ωB97M-V/SMD//B3LYP-D4 with no outer waters run on aqueous [Cu(C6H15NO3)(H2O)]²⁺, trigonal bipyramidal, doublet, ligand bound by 3 alcohol OH and 1 amine N, protonated at coordinated alcohol O ×3; ligand, in any protonation state: triethanolamine (remark: a structure keeps a stray imaginary mode) finished: Wiberg bond order from Cu to the ligand's amine N = 0.31, lowest Wiberg bond order from Cu to the ligand's alcohol OH = 0.12, highest Wiberg bond order from Cu to the ligand's alcohol OH = 0.14, Wiberg bond order from Cu to water = 0.18